Simulation summary

With r2SCAN+rVV10, we obtain for a surface Cu atom (bonded to 9 Cu, and to O of the adsorbate; 0.1 Å above the adsorbate-free surface's top heavy atom) beside the adsorbed product of the step MoO2Cl* → MoO2* + Cl* (earlier: MoO2Cl2 dissociates at its bond to Cl) on bare Cu(111) (coverage 1.14 per nm²) (remark: the product may have lower forms) a Cu-Cu bond length (min) of 2.47 angstrom, a maximum Cu–Cu bond length of 2.64 angstrom and a Cu–O(ads) bond length of 2.03 angstrom.